Calculated properties

hydroxylated m-ZrO2(001) slab with 7.5 bridge-bonded OH per nm² of surface, surface Zr atom (bonded to 6 O, and to O of the adsorbate; 1.1 Å below the adsorbate-free surface's top heavy atom) beside the adsorbed product of the step O-H* + MoO2Cl2 → O-MoO2Cl* + HCl, adsorbed at a surface density of 0.93 × 10¹⁴ per cm² by PBEsol ΔSCF on r2SCAN+rVV10 geometries (remark: its lab check passed, but had no case like this; its calibration, in a metal, may not carry over; the product may have lower forms; less sure for a transition metal in a compound) → binding energy E_b of the zirconium 3d5/2 level with respect to the vacuum level of the surface without adsorbates (calibrated to one measured line) 186.14 eV
a 3-atom Pt cluster on bare TiN(100), lowest heaped or upright form by r2SCAN+rVV10 → shortest Pt-Pt internuclear distance in the cluster 2.48 Å, min. distance to a surface nitrogen atom 2.00 Å, net Bader charge of the cluster -1.09 e, m_s of the cluster (Hirshfeld, net) 0.0 μ_B, metal–support adhesion energy of the whole cluster, with the free cluster held in its adsorbed shape (positive if bound) 7.50 eV
the reactant complex of the gas-phase abstraction Ru(EtCp)(dmpd) + H → Ru(cyclo[C(CHCH3)CHCHCHCH])(dmpd) + H2, doublet; dmpd: 2,4-dimethylpentadienyl by ωB97X-D3(BJ) → C–H distance (bond broken in the reaction) 1.10 Å, Mayer bond order (MBO) of the C–H bond cleaved during the reaction 0.94, internuclear distance R(H–H) of the bond created by the reaction 5.65 Å, MBO(H–H) for the bond made in the reaction 0.00
gaseous NbCp(CO)4 by ωB97M-V//PBE0-D3(BJ) → multiplicity of the lowest-energy spin state 1
GaP [F-43m], In on Ga's site at the coherent twin boundary on (111), a rotation twin, charge 0, relative to its site in the bulk by HSE06 on r2SCAN geometries (VASP) (remark: not checked against measurements) → relative defect energy ΔE at a hexagonal (h) site 1.2 Å from the fault mid-plane towards the anion-polar face -0.026 eV, E_seg (cubic stacking, 2.0 Å from the fault midplane toward the cation face) -0.012 eV
pair of neutral F and Rh atoms in vacuum, head-on approach along the lowest potential curve found, at the stated c.m. energy by scalar-relativistic LDA (remark: not checked against measurements) → classical turning point at 1 eV 1.378 Å, classical turning point at 3 eV 1.335 Å, classical turning point at 10 eV 1.231 Å, classical turning point at 30 eV 1.077 Å, classical turning point at 100 eV 0.858 Å, classical turning point at 300 eV 0.659 Å
bixbyite diindium trioxide [Ia-3], Mn on the In site (Mn_In), charge 0, spin 2, on the In site with 6 O at a mean 2.19 Å, about C2 symmetry, nucleus: In with 6 O at 2.13 to 2.28 Å, 3.77 Å from the atom with the most spin, mean of 2 alike by PBEsol on HSE06 geometries (remark: the isotropic part lacks core polarization) → isotropic hyperfine coupling constant a_iso for ¹¹⁵In 20.9 MHz, ¹¹⁵In anisotropic HF coupling A_aniso (A∥ = A_iso + 2A_aniso) 0.80 MHz
reaction Mo(CH2CHCHCH2)3(g) + 8 O2(g) → Mo(s) + CH2CHCHCH2(g) + 8 CO2(g) + 6 H2(g) by ωB97M-V with measured sublimation enthalpies (remark: this method missed its lab check) → enthalpy of reaction at 298 K -34.77 eV
surface step Ir(CH3)(CO)3* + H* → Ir(CO)3* + CH4* on the Al/Ir-terminated (110) face of IrAl by optB88-vdW//rev-vdW-DF2 (remark: this method puts whole depositions too far uphill) → reaction energy for separately adsorbed reactants and products -0.16 eV
copper impurity at the (20-21)[1-210] symmetric tilt boundary in hexagonal close-packed ruthenium, area per solute atom of 0.72 nm² by DFT-PBEsol (remark: only its sign in r2SCAN was checked against measurements) → Δ(2γ_int) per solute atom in the Rice-Wang model, solute in the as-cleaved position (negative = embrittling) -0.63 eV
the reactant complex of the gas-phase protolysis ZrCl4 + CH3OH → Zr(CH3O)Cl3 + HCl, singlet by r2SCAN-D4//ωB97X-D3(BJ) (remark: not checked against measurements) → H_rel (298 K, separated reactants as zero) -74.2 kJ/mol
BaZnSi [P6_3/mmc], geometry optimized at the r²SCAN level by r2SCAN + SOC + Boltzmann transport with a constant mean free path (remark: not checked against measurements) → transverse orbital magnetoresistance Δρ/ρ at Bλ = 100 T nm (averaged over three axes) 2.0 %, transverse orbital magnetoresistance Δρ/ρ at Bλ = 1000 T nm (averaged over three axes) 62 %, relative resistivity change from orbital motion in a longitudinal magnetic field, averaged over three axes at Bℓ = 100 T nm 0.13 %, relative resistivity change from orbital motion in a longitudinal magnetic field, averaged over three axes at Bℓ = 1000 T nm 3.8 %
gas-phase dissociative ionization e⁻ + AsH(vinyl) → As(vinyl)⁺ + H + 2 e⁻ by ωB97M-V//ωB97X-D3(BJ) (remark: not checked against measurements) → thermodynamic threshold (T = 0 K) 11.11 eV
zinc-blende SiGe, F–P complex (F_i–P_Ge), an ordered alloy, charge 0, atom: P with 4 Si at 2.33 to 2.68 Å, part of the defect by r2SCAN ΔSCF (remark: such values missed their lab check, which had only other elements; one k-point can split like atoms by about 0.3 eV) → P 2p core-level binding energy shift relative to substitutional P on the Ge site in charge state +1 -0.82 eV, initial-state term of ΔE_B(P 2p) (reference: P on the Ge site, defect charge +1) -0.81 eV, P 2p XPS shift due to final-state effects (referenced to phosphorus substituting for germanium in the +1 charge state) -0.01 eV
a-Al2O3 (7.2 OH/nm²), reaction O-H* + MoCl5 → O-MoCl4* + HCl at a full inhibitor layer of hexafluoroacetylacetone (enol) (bound by Hhfac + OH* → C5HO2F6* + H2O; 2.7 per nm²), less one molecule per cell,, 1.11 nm² slab cell, gas phase at 10 Pa by transition-state theory on optB88-vdW//r2SCAN+rVV10 (remark: not checked against measurements; one patch of a glass that a learned potential made; the slab has a lower form; with estimated vibrations) → Arrhenius activation energy E_a with the adsorbed state as initial state, T = 400 °C 0.65 eV, base-10 logarithm of the unimolecular rate constant from the adsorbed state in s⁻¹ at 400 °C 8.3, log10 of the probability of reaction per gas-surface collision at 400 °C -3.9
gas-phase electron–ScCl2Br collision process yielding the ScCl2⁺ fragment ion, a neutral Br atom and 2 free electrons by ωB97M-V//ωB97X-D3(BJ) (remark: not checked against measurements) → thermodynamic threshold (T = 0 K) 11.51 eV
trigonal tellurium, As substitutional (As_Te), atoms exchanged with reservoirs of the pure elements by r2SCAN+rVV10 with HSE06 band edges (remark: an unsure finite-size correction; not checked against measurements) → defect formation energy with E_F halfway between the VBM and CBM 0.38 eV, ground-state defect charge for E_F − E_V = E_g/2 -1 e
GaAs [P63mc], inversion domain boundary of the type IDB* on (10-10), repeated every 31 Å by TASK on r2SCAN geometries (remark: not checked against measurements; a shift away from the gap comes only from the repetition) → calculated band gap reduction -0.004 eV, valence-band offset relative to the perfect crystal (positive when the edge is higher) -0.010 eV, CBM shift relative to the perfect crystal -0.005 eV
the aqueous oxidation of the Si-Si bond of Si(SiH3)(OH)2-SiH3 (a cluster model of silicon) by H2O2 with F⁻, 3 further explicit waters, etchant at 1 mol/L, its parts already together, multistep oxidation by r2SCAN-D4/SMD//B3LYP-D4 (remark: this method missed its lab check) → Gibbs energy change ΔG for forming the prereaction complex from the separated reactants at 25 °C 2.0 kJ/mol, ΔG(separated reactants → intermediate adduct) at 25 °C 44.5 kJ/mol, Gibbs free energy of TS2 (Si–O bond formation, Si–Si and O–O bond cleavage, 2 H transfers) relative to the separated reactants at 25 °C 20.6 kJ/mol, relative free energy of the product complex (PC) at 25 °C, with the sum of the isolated reactants set to zero -536.4 kJ/mol
Ni2In3 [P-3m1], geometry optimized at the r²SCAN level by r2SCAN + SOC + Boltzmann transport with a constant relaxation time (remark: the same calculation in r2SCAN missed its lab check on Hall coefficients for a constant mean free path) → ordinary Hall effect (OHE) coefficient in a weak a-axis magnetic field at 295 K (negative for electrons) 2.98 ×10⁻¹⁰ m³/C, low-field ordinary R_H (295 K, H ∥ c) 4.23 ×10⁻¹⁰ m³/C, ordinary Hall coefficient R_0 in the weak-field limit at 295 K, averaged over directions (negative for electron-like carriers) 3.40 ×10⁻¹⁰ m³/C
zinc-blende indium monoarsenide [F-43m], Be on the In site (Be_In) by r2SCAN+rVV10 → QTAIM charge of the Be atom with the defect in the -1 charge state 1.57 e
wurtzite AlN with Mg on 12.5% of the cation sites and Ti on 12.5% of the cation sites, stress-free, one quasi-random Al36Mg6Ti6N48 cell, single domain by DFT (LDA) (remark: not checked against measurements) → elastic constant C11 340 GPa, elastic constant C12 147 GPa, elastic constant C13 125 GPa, elastic constant C33 257 GPa, elastic constant C44 102 GPa
amorphous-Al2O3/β-Ga2O3(-201) stack, Al atom (bonded to 3 O at 1.79 to 1.86 Å and 1 Al at 2.63 Å; 1.6 Å from the defect's centre; 4.7 Å into the amorphous Al2O3 from the interface) at an O vacancy (charge 0; 5.4 Å into the amorphous Al2O3 from the interface) in a stack by PBEsol ΔSCF on HSE06 geometries (remark: atoms' shifts narrowly missed their lab check; one small model of the interface; the glass has partly ordered; the frozen core made Al's shifts 12% off in test molecules) → defect-induced shift in the Al 2p binding energy of the same atom -1.14 eV, ΔE_B^initial(Al 2p) vs. the same atom without the defect -0.64 eV, final-state contribution to the Al 2p core-level shift relative to the same atom without the defect -0.50 eV
La–Y co-doped polar o-phase Hf0.5Zr0.5O2 (Pca2_1) with La on 6.25% and Y on 6.25% of cation sites, compensated by vacancies on 3.12% of O sites, 0 GPa, Hf14Zr14La2Y2O62 quasirandom supercell, single configuration by DFT-PBEsol (remark: not checked against measurements) → unit-cell parameter a 5.262 Å, b-axis lattice parameter 5.090 Å, unit-cell parameter c 5.141 Å
reaction of adsorbed HI with adsorbed Cl to form adsorbed HCl and adsorbed I on rhodium (111) by optB88-vdW//rev-vdW-DF2 (remark: the same calculation in rev-vdW-DF2 missed its lab check) → activation energy E_a (reference: reactants adsorbed separately) 0.09 eV
gas-phase reaction V(NiPr2)4 → V(NHiPr)(NiPr2)3 + propene by PBE0-D3(BJ) (remark: not checked against measurements) → single-step barrier height in enthalpy at 298 K 285.6 kJ/mol, single-step entropy of the transition state relative to the reactants at 298 K and 1 bar -4 J/(mol K)
gas-phase reaction Rh(EtCp)(CO)2 → Rh(EtCp)(CO) + CO by RPBE//PBE0-D3(BJ) (remark: not checked against measurements; a ground state's spin is unsure) → reaction enthalpy at 298 K 210.8 kJ/mol
SiH3F adsorbed on Si-terminated tetragonal MoSi2(112) by r2SCAN+rVV10//rev-vdW-DF2 (remark: the same calculation in rev-vdW-DF2 missed its lab check on binding energies) → harmonic ΔG_ads at 200 °C, 10 Pa 0.75 eV, harmonic ΔG_ads at 300 °C, 10 Pa 0.96 eV, harmonic ΔG_ads at 400 °C, 10 Pa 1.16 eV
pair of neutral S and Te atoms in vacuum, most stable electronic state found, E = 0 for the dissociated atoms by scalar-relativistic LDA (remark: not checked against measurements) → interaction energy at a separation of 2.2 Å -4.856 eV
amorphous Ga-Zn-O with Ga:Zn = 2:1, Ga atom (bonded to 4 O at 1.82 to 1.93 Å) (the lower in coupling of 2 such), undefected host, quenched structure no. 2 by r2SCAN with semicore states (remark: such values missed their lab check; a learned potential made the glass) → NQCC C_Q for Ga-71 24.9 MHz
gaseous Mo(cod)(CO)2, name: dicarbonyl(1,5-cyclooctadiene)molybdenum by ωB97M-V//ωB97X-D3(BJ) → C 2p component of the MO hosting the attached electron after geometry relaxation of the anion 44 %, Mo 4d component of the MO hosting the attached electron after geometry relaxation of the anion 33 %, O 2p component of the MO hosting the attached electron after geometry relaxation of the anion 8 %, C 2s component of the MO hosting the attached electron after geometry relaxation of the anion 5 %, proportion of the additional electron's orbital in the relaxed negative ion not described by the free atoms' occupied shells 6 %, r_rms of the extra electron's orbital in the relaxed anion 2.2 Å
TiO2:Al,F (rutile, 1 Al_Ti + 1 F_O in 8 f.u.), epitaxial (001) film at a biaxial strain of 0%, most stable of the arrangements tested, Cm phase, in the ideal rutile frame with a ≤ b by DFT (LDA) (remark: not checked against measurements; undoped rutile TiO2 comes out much too soft; includes local shifts around the defects) → average Ti polar off-centering along a 0.007 Å, average polar displacement of Ti along b 0.007 Å, site-averaged Ti polar displacement δ_c 0.052 Å, ionic polarization calculated from formal charges 9.0 μC/cm²